Relaxed structures from a DFT study of a Si vacancy near the interface of SiO2 on 4H-SiC(11-20)

They can include metastable forms and reference structures, such as a clean host or a free molecule. Learned potentials proposed many of the starting structures, and made any amorphous part.

A periodic cell (C80H4O57Si105, charge +2), relaxed in r2SCAN:
246
Lattice="10.6618 0 0 0 10.0772 0 0.455 0.5969 26.1351" pbc="T T T"
C 8.099 2.115 0.517
Si 2.799 0.161 0.62
C 2.815 2.082 0.586
C 6.412 9.519 0.609
Si 8.112 0.214 0.706
Si 4.567 5.189 0.716
C 4.547 7.079 0.659
C 10.046 7.223 0.74
Si 6.339 7.624 0.659
Si 1.011 2.634 0.758
Si 6.324 2.724 0.761
C 0.927 4.531 0.779
C 6.332 4.596 0.814
Si 9.917 5.354 0.779
C 1.085 9.516 0.762
Si 1.173 7.67 0.885
Si 9.013 2.73 2.127
Si 5.44 0.15 2.156
Si 0.118 0.171 2.222
Si 3.69 2.669 2.181
C 3.678 4.552 2.241
C 7.262 7.107 2.226
Si 3.712 7.712 2.248
Si 9.038 7.771 2.229
C 3.668 9.616 2.199
C 9.005 9.658 2.228
C 5.454 2.037 2.256
C 0.111 2.055 2.257
C 9.02 4.62 2.266
Si 1.905 5.161 2.285
Si 7.242 5.223 2.305
C 1.976 7.031 2.375
Si 2.791 0.165 3.745
C 2.785 2.057 3.744
C 8.124 2.085 3.719
C 6.347 9.613 3.728
Si 8.117 0.193 3.752
Si 1.003 2.677 3.787
Si 6.342 2.679 3.776
C 1.008 4.559 3.821
C 6.339 4.569 3.818
Si 4.568 5.197 3.78
Si 9.901 5.21 3.8
C 4.601 7.097 3.783
C 9.905 7.112 3.788
Si 1.026 7.717 3.821
Si 6.369 7.73 3.764
C 1.018 9.606 3.769
Si 0.122 0.163 5.304
Si 5.452 0.162 5.28
C 0.118 2.054 5.328
C 5.452 2.054 5.318
Si 3.674 2.678 5.289
Si 9.006 2.688 5.281
C 3.677 4.568 5.327
C 9.007 4.575 5.333
Si 1.902 5.198 5.336
Si 7.232 5.203 5.334
C 7.241 7.099 5.323
Si 3.687 7.719 5.309
Si 9.012 7.729 5.312
C 3.677 9.607 5.301
C 9.002 9.619 5.304
C 1.91 7.093 5.357
Si 2.784 0.16 6.835
Si 8.114 0.165 6.832
C 2.782 2.055 6.845
C 8.113 2.058 6.837
Si 6.336 2.678 6.847
Si 6.343 7.721 6.846
C 6.337 9.608 6.843
Si 1.005 2.679 6.857
C 1.011 4.567 6.882
C 6.34 4.568 6.88
Si 4.566 5.198 6.857
Si 9.898 5.202 6.852
C 4.57 7.093 6.86
C 9.899 7.098 6.863
Si 1.014 7.72 6.869
C 1.007 9.608 6.86
C 5.441 2.053 8.399
C 10.773 2.055 8.414
Si 3.664 2.675 8.378
Si 8.998 2.678 8.37
C 3.676 4.564 8.412
C 9.006 4.567 8.396
Si 1.903 5.197 8.405
Si 7.231 5.198 8.399
C 1.904 7.093 8.418
C 7.233 7.093 8.408
Si 3.676 7.716 8.381
Si 9.01 7.72 8.384
C 3.667 9.604 8.395
C 8.997 9.606 8.387
Si 5.441 10.236 8.373
Si 10.775 10.238 8.387
C 2.768 2.047 9.927
C 8.097 2.048 9.92
Si 0.996 2.677 9.947
Si 6.324 2.672 9.924
Si 4.56 5.192 9.941
Si 9.909 5.195 9.904
C 4.566 7.085 9.933
C 9.91 7.088 9.934
Si 1.019 7.718 9.939
Si 6.335 7.719 9.924
C 0.994 9.608 9.948
C 6.322 9.604 9.938
Si 2.769 10.23 9.922
Si 8.102 10.232 9.906
C 1.021 4.565 9.962
C 6.336 4.563 9.966
Si 8.986 2.668 11.433
C 9.014 4.554 11.433
Si 9.033 7.72 11.447
C 5.408 2.054 11.479
C 10.75 2.063 11.523
Si 3.63 2.667 11.456
C 3.687 4.552 11.513
Si 1.897 5.196 11.501
Si 7.263 5.187 11.458
C 1.901 7.091 11.507
C 7.267 7.085 11.485
Si 3.686 7.701 11.451
C 3.648 9.59 11.489
C 8.983 9.602 11.459
Si 5.408 10.231 11.454
Si 10.76 10.243 11.474
Si 9.861 5.202 12.945
C 2.703 2.031 12.965
C 8.045 2.015 12.964
Si 6.3 2.619 13.003
C 4.674 7.014 12.959
C 9.871 7.089 13.042
Si 1.029 7.736 13.048
Si 6.391 7.754 12.985
C 0.955 9.609 13.038
C 6.276 9.628 13.02
Si 2.727 10.225 13.015
Si 8.054 10.217 12.961
Si 0.972 2.709 13.074
C 6.443 4.547 13.101
C 1.005 4.606 13.076
Si 4.577 5.144 13.058
C 7.257 4.795 14.31
Si 8.889 2.653 14.428
C 8.734 4.607 14.396
Si 3.835 7.678 14.416
Si 3.532 2.606 14.487
Si 8.832 7.717 14.479
C 3.699 9.517 14.516
C 8.904 9.556 14.479
Si 10.642 10.193 14.53
C 10.653 2.043 14.604
C 5.34 2.073 14.562
C 3.671 4.517 14.64
Si 1.862 5.34 14.63
C 2.053 7.203 14.57
Si 5.407 10.258 14.584
O 6.612 5.072 15.432
H 8.416 9.957 15.373
H 2.889 2.087 15.711
O 0.652 5.151 15.722
O 4.827 7.249 15.734
O 5.586 2.799 15.816
O 9.282 6.898 15.847
O 8.38 2.287 15.947
Si 5.072 4.369 15.898
Si 9.701 5.313 15.897
O 0.517 9.446 15.877
O 3.052 9.454 15.851
O 6.172 9.559 15.893
O 10.924 2.45 16.004
Si 1.754 8.405 16
Si 6.21 7.969 16.143
Si 9.589 2.774 16.96
O 9.387 4.393 17.188
O 4.742 4.798 17.387
O 6.988 7.485 17.437
O 1.635 7.577 17.36
O 9.607 2.048 18.353
Si 4.694 4.351 18.963
Si 1.758 7.809 18.966
Si 7.237 8.125 18.978
O 8.655 8.901 18.975
O 3.98 2.93 19.137
O 5.9 9.016 19.113
O 3.324 8.142 19.164
O 6.227 4.281 19.417
O 0.659 8.928 19.352
O 3.9 0.455 19.542
O 3.864 5.429 19.806
O 1.474 6.475 19.831
Si 4.451 9.073 19.845
Si 9.362 2.119 19.96
Si 9.88 9.222 20.03
Si 3.381 1.823 20.149
O 1.776 1.967 20.186
O 7.281 7.059 20.16
O 7.822 2.423 20.281
O 9.772 0.674 20.492
O 10.269 3.237 20.675
Si 6.953 3.692 20.746
Si 2.574 5.708 20.757
Si 1.088 2.97 21.263
O 1.909 4.36 21.31
O 7.83 4.875 21.377
O 9.741 8.395 21.391
O 4.62 8.675 21.393
Si 7.241 6.349 21.63
O 3.789 1.883 21.704
O 5.868 3.308 21.845
O 3.088 6.612 21.995
O 5.71 6.392 22.154
Si 4.457 7.394 22.383
Si 5.02 2.229 22.676
O 1.062 2.324 22.753
O 8.158 7.007 22.774
Si 9.018 8.37 22.836
O 5.896 0.92 22.969
O 8.002 9.587 23.116
Si 7.187 0.66 23.915
O 8.065 2.027 23.923
O 4.429 7.914 23.903
O 4.501 2.867 24.048
O 10.038 3.753 24.018
O 10.17 8.301 23.966
Si 0.864 3.136 24.144
O 2.219 4.04 24.337
O 7.59 4.561 24.431
Si 8.644 3.302 24.737
Si 3.627 3.669 25.125
Si 3.965 8.356 25.379
Si 10.309 8.988 25.413
O 6.471 10.459 25.372
O 4.319 5.093 25.529
Si 7.769 5.792 25.504
O 7.452 7.417 25.469
O 0.973 9.961 25.537
O 3.872 9.994 25.485
O 9.148 10.114 25.524
O 0.761 2.454 25.618
H 6.006 2.877 25.737
O 9.38 5.639 25.675
O 2.477 7.744 25.702
H 1.91 5.528 26.044

A periodic cell (C80H4O57Si105, charge +2), relaxed in r2SCAN:
246
Lattice="10.6618 0 0 0 10.0772 0 0.455 0.5969 26.1351" pbc="T T T"
C 8.099 2.126 0.52
Si 2.798 0.17 0.617
C 2.814 2.091 0.59
C 6.413 9.53 0.608
Si 8.114 0.224 0.704
Si 4.566 5.199 0.712
C 4.546 7.088 0.654
C 10.044 7.233 0.735
Si 6.338 7.635 0.654
Si 1.011 2.644 0.763
Si 6.325 2.735 0.764
C 0.928 4.541 0.778
C 6.331 4.607 0.816
Si 9.917 5.364 0.78
C 1.082 9.525 0.756
Si 1.17 7.68 0.88
Si 9.015 2.741 2.13
Si 0.119 0.183 2.218
Si 5.442 0.162 2.154
Si 3.692 2.68 2.181
C 3.68 4.563 2.24
C 7.264 7.119 2.22
Si 3.713 7.723 2.242
Si 9.04 7.782 2.224
C 3.67 9.627 2.195
C 9.007 9.669 2.226
C 5.457 2.049 2.26
C 0.113 2.066 2.262
C 9.022 4.631 2.271
Si 1.907 5.173 2.283
Si 7.244 5.235 2.304
C 1.976 7.043 2.37
Si 2.795 0.177 3.741
C 2.79 2.069 3.745
C 8.129 2.098 3.724
C 6.351 9.626 3.726
Si 8.122 0.205 3.751
Si 1.008 2.69 3.788
Si 6.347 2.692 3.78
C 1.012 4.571 3.822
C 6.345 4.582 3.82
Si 4.573 5.21 3.776
Si 9.906 5.223 3.804
C 4.605 7.109 3.775
C 9.909 7.124 3.784
Si 1.029 7.729 3.815
Si 6.373 7.742 3.756
C 1.022 9.619 3.766
Si 0.128 0.176 5.301
Si 5.459 0.177 5.278
C 0.125 2.067 5.331
C 5.46 2.07 5.325
Si 3.682 2.692 5.288
Si 9.014 2.702 5.286
C 3.684 4.582 5.325
C 9.014 4.588 5.345
Si 1.909 5.211 5.334
Si 7.239 5.218 5.336
C 7.247 7.114 5.312
Si 3.693 7.733 5.299
Si 9.017 7.742 5.307
C 3.683 9.621 5.295
C 9.008 9.633 5.303
C 1.916 7.106 5.35
Si 2.793 0.175 6.829
Si 8.122 0.18 6.832
C 2.794 2.069 6.844
C 8.124 2.074 6.845
C 4.578 7.108 6.846
Si 6.351 7.737 6.831
C 6.345 9.626 6.839
Si 1.016 2.692 6.858
Si 6.347 2.696 6.856
C 1.02 4.58 6.883
C 6.352 4.584 6.888
Si 4.576 5.214 6.851
Si 9.908 5.217 6.866
C 9.908 7.112 6.859
Si 1.022 7.734 6.86
C 1.016 9.622 6.855
C 5.458 2.076 8.417
C 10.787 2.068 8.417
Si 3.68 2.692 8.375
Si 9.012 2.693 8.378
C 3.69 4.58 8.406
C 9.019 4.582 8.428
Si 1.913 5.212 8.402
Si 7.245 5.218 8.408
C 1.912 7.106 8.406
C 7.242 7.112 8.383
Si 3.686 7.732 8.364
Si 9.017 7.733 8.376
C 3.679 9.62 8.384
C 9.008 9.621 8.387
Si 5.453 10.258 8.371
Si 10.786 10.251 8.383
C 2.789 2.061 9.923
C 8.119 2.066 9.929
Si 1.015 2.685 9.948
Si 4.589 5.213 9.923
Si 9.921 5.211 9.948
C 4.581 7.105 9.906
C 9.914 7.101 9.926
Si 1.022 7.729 9.923
Si 6.351 7.744 9.891
C 1.005 9.62 9.941
C 6.334 9.634 9.933
Si 2.783 10.246 9.911
Si 8.116 10.247 9.908
Si 6.347 2.699 9.95
C 1.029 4.572 9.965
C 6.368 4.587 9.987
Si 3.667 2.673 11.446
Si 9.004 2.682 11.439
C 7.27 7.126 11.429
Si 3.678 7.723 11.411
Si 9.043 7.724 11.44
C 5.455 2.104 11.535
C 10.77 2.069 11.535
C 3.709 4.556 11.475
C 9.028 4.563 11.541
Si 1.931 5.206 11.476
Si 7.271 5.252 11.495
C 1.911 7.095 11.468
C 3.666 9.611 11.466
C 9 9.614 11.466
Si 10.778 10.245 11.473
Si 5.43 10.267 11.462
C 2.745 2.013 12.942
C 4.607 7.046 12.895
Si 6.332 7.742 12.892
C 8.055 2.048 12.963
Si 4.546 5.189 13.005
Si 10.001 5.17 13.05
C 9.93 7.059 13.005
Si 1.065 7.714 13.019
C 0.981 9.59 13.023
C 6.281 9.621 13.007
Si 2.757 10.211 13.002
Si 8.056 10.187 12.975
Si 1.036 2.691 13.066
Si 6.317 2.724 13.111
C 1.12 4.588 13.074
C 6.441 4.711 13.166
Si 9.005 2.555 14.367
C 6.766 5.53 14.367
C 7.142 6.966 14.441
Si 3.836 7.681 14.409
Si 3.567 2.568 14.465
C 2.064 7.182 14.543
Si 8.944 7.603 14.466
C 3.704 9.518 14.512
C 8.919 9.475 14.469
Si 10.665 10.118 14.519
C 5.372 2.035 14.627
C 10.726 1.976 14.615
C 3.74 4.48 14.595
Si 2.031 5.309 14.603
Si 5.442 10.196 14.613
H 8.44 9.831 15.389
O 6.434 5.068 15.548
H 2.875 2.095 15.68
O 4.724 7.221 15.745
O 8.372 2.449 15.848
O 1.01 4.994 15.843
Si 10.088 5.292 15.786
O 9.624 6.84 15.779
O 6.223 9.384 15.82
O 3.022 9.47 15.824
O 5.511 2.708 15.928
O 0.51 9.386 15.878
O 10.931 2.348 16.025
Si 4.994 4.276 15.973
Si 6.261 7.747 16.015
Si 1.772 8.367 15.994
Si 9.594 2.813 16.91
O 9.471 4.442 17
O 1.648 7.528 17.346
O 4.564 4.713 17.43
O 6.96 7.389 17.419
O 9.483 2.157 18.321
Si 7.185 8.056 18.924
O 8.615 8.829 18.935
Si 4.629 4.308 19.012
Si 1.736 7.764 18.956
O 5.87 8.977 19.093
O 3.942 2.885 19.228
O 3.296 8.097 19.175
O 0.619 8.876 19.309
O 6.188 4.254 19.391
O 3.855 10.488 19.561
O 1.444 6.439 19.834
Si 4.432 9.031 19.834
Si 9.299 2.117 19.943
O 3.838 5.397 19.87
Si 9.835 9.181 19.975
O 7.233 7.026 20.149
Si 3.334 1.759 20.205
O 1.729 1.924 20.22
O 7.767 2.397 20.312
O 9.734 0.652 20.373
O 10.223 3.207 20.676
Si 6.891 3.676 20.74
Si 2.531 5.686 20.79
Si 1.039 2.943 21.279
O 1.853 4.338 21.333
O 7.771 4.849 21.386
O 9.719 8.411 21.374
O 4.603 8.643 21.387
Si 7.204 6.338 21.623
O 3.729 1.797 21.765
O 5.768 3.293 21.802
O 3.045 6.6 22.023
O 5.681 6.37 22.173
Si 4.428 7.376 22.387
Si 4.982 2.204 22.684
O 8.138 7.007 22.75
O 1.019 2.304 22.771
Si 9.001 8.369 22.82
O 5.9 0.925 22.969
O 7.997 9.592 23.116
Si 7.189 0.668 23.915
O 8.066 2.036 23.923
O 4.416 7.917 23.901
O 10.035 3.772 24.03
O 10.153 8.301 23.956
O 4.501 2.863 24.06
Si 0.854 3.137 24.153
O 2.215 4.031 24.334
O 7.585 4.57 24.434
Si 8.64 3.312 24.739
Si 3.623 3.672 25.127
Si 3.961 8.364 25.375
Si 10.305 8.992 25.401
O 6.471 10.472 25.372
O 4.315 5.098 25.528
Si 7.766 5.802 25.504
O 7.45 7.426 25.464
O 0.97 9.966 25.53
O 3.87 10.002 25.481
O 9.148 10.123 25.521
O 0.753 2.461 25.629
H 6.006 2.885 25.742
O 9.375 5.649 25.681
O 2.474 7.751 25.701
H 1.909 5.536 26.043

A periodic cell (C80H4O57Si105, charge +3, net moment 1 μB), relaxed in r2SCAN:
246
Lattice="10.6618 0 0 0 10.0772 0 0.455 0.5969 26.1351" pbc="T T T"
C 8.099 2.128 0.516
Si 2.833 0.202 0.603
C 2.82 2.106 0.583
C 4.544 7.093 0.645
C 6.425 9.528 0.595
Si 8.116 0.236 0.706
Si 1.014 2.638 0.743
Si 4.568 5.201 0.703
C 10.033 7.227 0.738
Si 6.34 7.634 0.65
C 1.075 9.566 0.71
Si 6.323 2.737 0.756
C 0.924 4.539 0.771
C 6.332 4.609 0.806
Si 9.905 5.34 0.783
Si 1.15 7.61 0.879
Si 9.007 2.728 2.127
Si 5.451 0.165 2.15
C 0.122 2.047 2.246
Si 3.695 2.686 2.182
C 3.681 4.573 2.234
C 7.259 7.112 2.218
Si 3.724 7.729 2.236
Si 9.023 7.773 2.244
C 3.67 9.631 2.183
C 9.003 9.659 2.229
Si 0.097 0.162 2.267
C 5.459 2.052 2.254
C 9.022 4.62 2.27
Si 1.905 5.162 2.28
Si 7.237 5.227 2.303
C 1.978 7.059 2.369
Si 2.803 0.18 3.743
C 2.795 2.07 3.74
C 8.132 2.093 3.72
C 6.349 9.623 3.721
Si 8.116 0.203 3.765
Si 1.016 2.682 3.79
Si 6.346 2.691 3.781
C 1.012 4.569 3.814
C 6.345 4.579 3.817
Si 4.573 5.21 3.78
Si 9.902 5.215 3.81
C 4.602 7.11 3.769
C 9.908 7.118 3.782
Si 1.025 7.724 3.832
Si 6.371 7.739 3.761
C 1.026 9.612 3.768
Si 0.127 0.175 5.316
Si 5.46 0.175 5.284
C 0.128 2.065 5.325
C 5.463 2.067 5.322
Si 3.686 2.691 5.294
Si 9.014 2.699 5.291
C 3.686 4.58 5.321
C 9.015 4.585 5.343
Si 1.912 5.206 5.34
Si 7.237 5.214 5.341
C 1.916 7.101 5.349
C 7.245 7.111 5.31
Si 3.694 7.731 5.303
Si 9.015 7.737 5.317
C 3.684 9.62 5.291
C 9.009 9.629 5.302
Si 2.796 0.174 6.834
Si 8.122 0.177 6.841
C 2.797 2.068 6.842
C 8.127 2.071 6.843
C 4.578 7.106 6.843
Si 6.351 7.734 6.837
C 6.346 9.623 6.837
Si 1.02 2.69 6.863
Si 6.349 2.693 6.861
C 1.021 4.577 6.88
C 6.353 4.582 6.886
Si 4.577 5.212 6.856
Si 9.909 5.213 6.872
C 9.908 7.108 6.857
Si 1.022 7.73 6.868
C 1.017 9.618 6.855
C 5.46 2.074 8.415
C 10.789 2.065 8.415
Si 3.682 2.69 8.38
Si 9.015 2.691 8.382
C 3.692 4.578 8.404
C 9.021 4.579 8.426
Si 1.915 5.209 8.407
Si 7.247 5.216 8.413
C 1.912 7.104 8.405
C 7.242 7.11 8.382
Si 3.687 7.73 8.369
Si 9.017 7.73 8.382
C 3.68 9.618 8.382
C 9.01 9.618 8.387
Si 10.787 10.249 8.39
Si 5.454 10.256 8.377
C 2.791 2.059 9.921
C 8.121 2.063 9.928
Si 4.59 5.211 9.927
C 4.581 7.103 9.905
C 9.915 7.099 9.926
Si 1.023 7.727 9.928
Si 6.351 7.742 9.895
C 1.007 9.618 9.94
C 6.336 9.632 9.932
Si 2.785 10.244 9.915
Si 8.118 10.245 9.913
Si 1.017 2.683 9.953
Si 6.349 2.697 9.954
C 1.031 4.57 9.964
C 6.369 4.586 9.986
Si 9.922 5.209 9.953
Si 3.669 2.671 11.449
Si 9.006 2.68 11.441
C 7.271 7.125 11.428
Si 3.679 7.721 11.415
Si 9.044 7.722 11.445
C 5.457 2.103 11.534
C 10.773 2.068 11.533
C 3.711 4.554 11.474
C 9.031 4.561 11.539
Si 1.932 5.204 11.48
Si 7.273 5.25 11.498
C 1.912 7.093 11.467
C 3.668 9.609 11.465
C 9.002 9.612 11.466
Si 10.779 10.243 11.477
Si 5.432 10.266 11.465
C 2.748 2.011 12.941
C 4.609 7.045 12.894
Si 6.333 7.741 12.895
C 8.058 2.047 12.962
Si 4.548 5.188 13.007
C 9.931 7.056 13.006
Si 1.066 7.712 13.022
C 0.982 9.588 13.023
C 6.284 9.62 13.007
Si 2.758 10.21 13.005
Si 8.058 10.187 12.978
Si 1.039 2.69 13.069
Si 6.32 2.722 13.114
C 1.122 4.586 13.074
Si 10.001 5.166 13.054
C 6.443 4.709 13.165
Si 9.009 2.566 14.364
C 6.77 5.529 14.366
C 7.145 6.965 14.44
Si 3.838 7.68 14.411
Si 3.569 2.566 14.467
C 2.065 7.181 14.542
Si 8.946 7.602 14.469
C 3.707 9.517 14.513
C 8.921 9.474 14.47
Si 10.666 10.118 14.521
C 5.375 2.034 14.629
C 10.727 1.976 14.614
C 3.742 4.478 14.595
Si 2.034 5.308 14.604
Si 5.445 10.195 14.617
H 8.441 9.832 15.39
O 6.438 5.066 15.546
H 2.874 2.093 15.68
O 4.727 7.218 15.745
O 8.372 2.457 15.843
O 1.015 4.993 15.847
Si 10.094 5.295 15.802
O 9.626 6.84 15.782
O 6.226 9.381 15.821
O 3.025 9.468 15.825
O 5.512 2.708 15.929
O 0.513 9.386 15.878
O 10.931 2.35 16.022
Si 4.998 4.276 15.971
Si 6.263 7.745 16.015
Si 1.774 8.368 15.993
Si 9.594 2.812 16.907
O 9.477 4.441 17.011
O 1.648 7.527 17.345
O 4.571 4.721 17.427
O 6.965 7.385 17.419
O 9.479 2.145 18.315
Si 7.194 8.055 18.919
O 8.626 8.824 18.933
Si 4.632 4.314 19.005
Si 1.743 7.768 18.951
O 5.881 8.979 19.093
O 3.947 2.89 19.221
O 3.304 8.096 19.17
O 0.632 8.885 19.311
O 6.19 4.262 19.395
O 3.863 10.489 19.559
O 1.446 6.447 19.837
Si 4.44 9.031 19.825
Si 9.295 2.113 19.934
O 3.841 5.398 19.872
Si 9.846 9.185 19.967
Si 3.335 1.762 20.189
O 1.73 1.925 20.206
O 7.242 7.032 20.152
O 7.766 2.396 20.313
O 9.731 0.652 20.379
O 10.22 3.207 20.668
Si 6.897 3.679 20.736
Si 2.532 5.688 20.784
Si 1.039 2.947 21.257
O 1.851 4.341 21.332
O 7.778 4.848 21.39
O 9.734 8.415 21.373
O 4.607 8.643 21.382
Si 7.21 6.337 21.619
O 3.725 1.807 21.754
O 5.781 3.299 21.812
O 3.049 6.593 22.026
O 5.691 6.373 22.183
Si 4.432 7.373 22.372
Si 4.98 2.207 22.666
O 1.018 2.308 22.758
O 8.146 7.006 22.754
Si 9.006 8.366 22.804
O 5.891 0.921 22.959
O 8.013 9.59 23.135
Si 7.181 0.67 23.895
O 8.067 2.032 23.922
O 4.41 7.917 23.894
O 10.039 3.778 24.039
O 10.162 8.298 23.957
O 4.499 2.853 24.056
Si 0.858 3.143 24.131
O 2.213 4.044 24.333
O 7.586 4.569 24.43
Si 8.639 3.311 24.726
Si 3.629 3.683 25.106
Si 3.97 8.367 25.361
Si 10.264 8.951 25.409
O 6.48 10.465 25.363
O 4.315 5.106 25.519
Si 7.764 5.805 25.491
O 7.461 7.434 25.463
O 3.86 10.006 25.472
O 9.21 10.161 25.531
O 0.772 2.444 25.606
O 0.996 9.945 25.579
H 6.008 2.883 25.732
O 9.376 5.665 25.672
O 2.462 7.775 25.691
H 1.901 5.524 26.028

A periodic cell (C80H4O57Si105, charge +4), relaxed in r2SCAN:
246
Lattice="10.6618 0 0 0 10.0772 0 0.455 0.5969 26.1351" pbc="T T T"
C 8.086 2.139 0.512
Si 2.803 0.202 0.594
C 2.802 2.11 0.577
C 4.532 7.097 0.641
Si 6.323 7.629 0.64
C 6.405 9.536 0.58
Si 8.115 0.247 0.697
Si 0.996 2.651 0.731
Si 6.309 2.744 0.739
Si 4.55 5.207 0.689
C 10.031 7.237 0.731
C 1.065 9.545 0.728
C 0.914 4.549 0.767
C 6.318 4.614 0.797
Si 9.898 5.363 0.764
Si 1.152 7.657 0.879
Si 8.995 2.741 2.114
Si 0.103 0.184 2.244
Si 5.438 0.175 2.15
C 0.107 2.067 2.247
C 5.447 2.058 2.25
Si 3.673 2.69 2.165
C 3.673 4.574 2.23
C 7.258 7.12 2.211
Si 3.713 7.727 2.228
Si 9.029 7.78 2.228
C 3.659 9.631 2.179
C 9 9.671 2.223
C 9.016 4.633 2.262
Si 1.888 5.173 2.272
Si 7.224 5.233 2.288
C 1.974 7.053 2.368
Si 2.803 0.183 3.748
C 2.789 2.073 3.738
C 8.126 2.099 3.717
C 6.345 9.626 3.709
Si 8.118 0.21 3.762
Si 1.001 2.692 3.781
Si 6.334 2.696 3.772
C 1.01 4.573 3.815
C 6.343 4.583 3.811
Si 4.561 5.213 3.772
Si 9.893 5.223 3.801
C 4.599 7.11 3.766
C 9.906 7.123 3.776
Si 1.028 7.726 3.827
Si 6.369 7.739 3.756
C 1.022 9.619 3.757
Si 0.131 0.179 5.32
Si 5.461 0.177 5.291
C 0.127 2.065 5.326
C 5.463 2.067 5.32
Si 3.679 2.695 5.289
Si 9.009 2.705 5.286
C 3.688 4.581 5.32
C 9.016 4.587 5.34
Si 1.907 5.21 5.339
Si 7.233 5.217 5.338
C 1.918 7.104 5.349
C 7.245 7.112 5.306
Si 3.697 7.73 5.306
Si 9.018 7.738 5.317
C 3.687 9.619 5.291
C 9.01 9.629 5.296
Si 2.801 0.173 6.845
C 2.801 2.066 6.841
C 8.132 2.069 6.842
C 4.582 7.105 6.843
Si 6.357 7.732 6.843
C 6.351 9.621 6.833
Si 8.128 0.178 6.851
Si 1.02 2.693 6.864
Si 6.35 2.695 6.86
C 1.026 4.577 6.881
C 6.358 4.581 6.883
Si 4.577 5.212 6.858
Si 9.909 5.215 6.874
C 9.91 7.109 6.856
Si 1.028 7.729 6.874
C 1.021 9.618 6.851
C 5.468 2.071 8.414
C 10.797 2.063 8.415
Si 3.688 2.691 8.383
Si 9.021 2.692 8.385
C 3.698 4.577 8.405
C 9.028 4.579 8.425
Si 1.919 5.209 8.413
Si 7.251 5.215 8.418
C 1.918 7.102 8.407
C 7.247 7.108 8.382
Si 3.693 7.727 8.377
Si 9.024 7.728 8.39
C 3.687 9.616 8.383
C 9.017 9.616 8.387
Si 10.794 10.249 8.4
Si 5.461 10.255 8.387
C 2.801 2.057 9.922
C 8.13 2.06 9.926
Si 4.596 5.21 9.934
C 4.588 7.101 9.907
C 9.921 7.097 9.928
Si 1.03 7.725 9.937
Si 6.359 7.739 9.903
C 1.015 9.616 9.941
C 6.344 9.63 9.933
Si 2.793 10.242 9.926
Si 8.126 10.243 9.924
Si 1.026 2.683 9.959
Si 6.358 2.696 9.959
C 1.039 4.568 9.965
C 6.377 4.584 9.986
Si 9.929 5.208 9.958
Si 9.015 2.679 11.445
C 7.278 7.122 11.43
Si 3.686 7.719 11.423
C 5.467 2.1 11.535
C 10.783 2.066 11.533
Si 3.679 2.671 11.454
C 3.719 4.553 11.477
C 9.039 4.56 11.536
Si 1.939 5.203 11.489
Si 7.281 5.248 11.504
C 1.918 7.092 11.471
Si 9.052 7.719 11.455
C 3.676 9.607 11.468
C 9.01 9.61 11.47
Si 10.787 10.242 11.486
Si 5.44 10.264 11.475
C 2.758 2.008 12.943
C 4.618 7.043 12.898
Si 6.343 7.739 12.903
C 8.071 2.048 12.964
Si 4.558 5.185 13.014
C 9.937 7.05 13.013
Si 1.072 7.71 13.031
C 0.989 9.587 13.027
C 6.293 9.619 13.011
Si 2.766 10.208 13.013
Si 8.068 10.19 12.988
Si 1.05 2.688 13.076
Si 6.332 2.721 13.119
C 1.129 4.584 13.079
Si 10.005 5.157 13.062
C 6.451 4.707 13.167
Si 9.025 2.601 14.361
C 6.779 5.526 14.372
C 7.154 6.962 14.445
Si 3.846 7.677 14.418
Si 3.579 2.565 14.472
C 2.073 7.18 14.546
Si 8.954 7.601 14.478
C 3.716 9.515 14.519
C 8.929 9.472 14.476
Si 10.672 10.122 14.529
C 5.385 2.031 14.634
C 10.734 1.977 14.617
C 3.751 4.476 14.598
Si 2.044 5.307 14.611
Si 5.455 10.192 14.625
H 8.449 9.833 15.395
O 6.448 5.062 15.548
H 2.879 2.087 15.681
O 4.735 7.212 15.748
O 8.377 2.482 15.836
Si 10.117 5.305 15.848
O 9.638 6.841 15.791
O 6.235 9.376 15.825
O 3.036 9.465 15.829
O 5.522 2.705 15.929
O 1.032 4.99 15.858
O 0.523 9.389 15.882
O 10.934 2.355 16.023
Si 5.006 4.274 15.979
Si 6.27 7.74 16.024
Si 1.782 8.368 16.001
Si 9.594 2.809 16.913
O 9.492 4.441 17.039
O 1.649 7.52 17.346
O 4.575 4.718 17.431
O 6.971 7.374 17.423
O 9.463 2.128 18.312
Si 7.196 8.05 18.923
O 8.629 8.816 18.93
Si 4.633 4.308 19.01
Si 1.746 7.761 18.955
O 5.883 8.974 19.09
O 3.948 2.883 19.218
O 3.308 8.085 19.168
O 0.636 8.88 19.312
O 6.19 4.255 19.399
O 3.859 10.48 19.555
O 1.445 6.439 19.837
Si 4.441 9.025 19.82
Si 9.29 2.102 19.934
O 3.842 5.39 19.879
Si 9.848 9.178 19.963
Si 3.33 1.754 20.181
O 1.726 1.921 20.199
O 7.242 7.029 20.16
O 7.763 2.384 20.323
O 9.731 0.643 20.382
O 10.215 3.201 20.658
Si 6.896 3.671 20.739
Si 2.529 5.681 20.786
Si 1.033 2.942 21.248
O 1.847 4.335 21.336
O 7.775 4.84 21.398
O 9.728 8.401 21.366
O 4.61 8.638 21.379
Si 7.208 6.33 21.622
O 3.717 1.801 21.749
O 5.781 3.291 21.819
O 3.047 6.588 22.028
O 5.691 6.368 22.193
Si 4.43 7.369 22.366
Si 4.967 2.203 22.661
O 1.006 2.304 22.753
O 8.144 6.995 22.765
Si 9.005 8.356 22.796
O 5.873 0.913 22.971
O 8.006 9.581 23.124
Si 7.177 0.661 23.875
O 8.055 2.025 23.928
O 4.407 7.92 23.891
O 10.023 3.784 24.024
O 10.156 8.301 23.951
O 4.486 2.847 24.055
Si 0.842 3.143 24.118
O 2.195 4.047 24.331
O 7.564 4.567 24.425
Si 8.627 3.317 24.706
Si 3.611 3.685 25.091
Si 3.951 8.374 25.347
Si 10.279 8.972 25.392
O 6.482 10.441 25.361
O 4.3 5.107 25.512
Si 7.752 5.811 25.471
O 7.442 7.438 25.456
O 3.852 10.014 25.471
O 9.168 10.14 25.531
O 0.744 2.461 25.605
O 0.961 9.982 25.563
H 5.99 2.87 25.726
O 9.36 5.665 25.667
O 2.455 7.777 25.695
H 1.892 5.541 26.026
